Si-Cl bond cleavage in Si(SiH3)3-Cl (cluster model of halogen-etched Si) by aqueous OH⁻, 6 added explicit waters, c(etchant) = 1 mol/L, associative path instead of the lowest path located; LC-ωPBE-D3(BJ)/SMD//B3LYP-D4 (remark: this method missed its lab check; rough, as a constrained structure stands in for a saddle); Gibbs energy barrier at 25 °C (largest rise from the reactants or any minimum reached first): 32.5 kJ/mol
clean silicon (100) surface with p(2×2) dimer buckling, band of the antisymmetric Si-C stretch of CH3 bonded to Si (mixed with the rock of CH3 bonded to Si; 2 modes per cell) at the reacting site after the step SiMe3(NMe2) → SiMe3* + NMe2*, 1.2 nm² surface cell; r2SCAN+rVV10 (remark: not checked against measurements; the product may have lower forms); infrared intensity (per cell, field normal to the surface): 0.3 km/mol